1. TlPmGeCl6 (space group P-31c): r2SCAN+rVV10 distance to the next valence band 0.26 eV
2. BaInTe2 (space group P21/c): r2SCAN+rVV10 density 5.22 g/cm³